* diamond-cubic germanium (#227), substitutional Mn atom, at the measured lattice, charge -2, spin 5/2, about Td symmetry, nucleus: Ge with 4 Ge at 2.44 to 2.45 Å, 6.19 Å from the atom with the most spin, mean of 12 alike: r2SCAN on HSE06 geometries local spin population from Voronoi analysis 0.012 electrons
* zinc-blende gallium phosphide, Zn–Cd defect pair (Zn_Ga–Cd_Ga), charge -1, spin 1/2, about Cs symmetry, nucleus: Ga with 4 P at 2.31 to 2.37 Å, 2.31 Å from the atom with the most spin, mean of 2 alike: r2SCAN on HSE06 geometries local spin population from Voronoi analysis -0.001 electrons
* hexagonal La2O3 (P-3m1), N on O's site next to interstitial H, charge -1, spin 1/2, on the O site with 6 La at a mean 2.73 Å, about C3v symmetry, nucleus: La with 6 O at 2.36 to 2.78 Å, 1 H at 2.38 Å and 1 N at 2.83 Å, 2.38 Å from the atom with the most spin, mean of 3 alike: hybrid DFT (HSE06) (remark: this charge is never the stable one) local spin population from Voronoi analysis 0.061 electrons, local p-channel spin population (PAW-sphere projection) 0.003 electrons, d-projected spin magnetization within the atom's PAW sphere 0.035 electrons, f-orbital spin population in the atom's PAW sphere 0.011 electrons
* monoclinic hafnium oxide, H–In defect pair (H_i–In_Hf), charge -1, spin 1/2, about C1 symmetry, nucleus: Hf with 7 O at 2.04 to 2.24 Å, 3.54 Å from the atom with the most spin: hybrid DFT (HSE06) (remark: this charge is never the stable one) local spin population from Voronoi analysis 0.011 electrons, d-projected spin magnetization within the atom's PAW sphere 0.010 electrons
* HfZrO4 (Pc), Ta on Hf's site next to interstitial O, polar orthorhombic phase, Hf and Zr in alternate (001) planes, charge -2, spin 1/2, about C1 symmetry, nucleus: Ta with 8 O at 2.00 to 2.65 Å, part of the defect and with the most spin: PBEsol on HSE06 geometries local spin population from Voronoi analysis 0.556 electrons
* Si2N2O (Cmc21), Mn on Si's site, charge 0, spin 3/2, about C1 symmetry, nucleus: Si with 1 O at 1.62 Å and 3 N at 1.72 to 1.73 Å, 3.13 Å from the atom with the most spin: r2SCAN on HSE06 geometries local spin population from Voronoi analysis 0.012 electrons
* zinc-blende SiGe, substitutional Fe on the Si site, an ordered alloy, charge -1, spin 5/2, about Td symmetry, nucleus: Fe with 4 Ge at 2.43 Å, part of the defect and with the most spin: hybrid DFT (HSE06) (remark: the ground state is unsure) local spin population from Voronoi analysis 3.894 electrons, site-projected net spin of s character (PAW sphere) 0.030 electrons, local p-channel spin population (PAW-sphere projection) 0.123 electrons, d-projected spin magnetization within the atom's PAW sphere 3.436 electrons
* 4H-silicon carbide, F–Sc defect pair (F_i–Sc_Si), 4H polytype, charge +1, spin 1/2, on the quasi-cubic site of Si, about Cs symmetry, nucleus: F with 1 C at 1.45 Å and 1 Sc at 1.88 Å, part of the defect, 2.48 Å from the atom with the most spin: r2SCAN on HSE06 geometries local spin population from Voronoi analysis 0.018 electrons